Calculated properties

When rhombohedral BiGaSe₂Te [R3m] (at 8 GPa) is calculated with rev-vdW-DF2, the density of states within about 0.2 eV of the Fermi level is 0.252 states/eV per atom.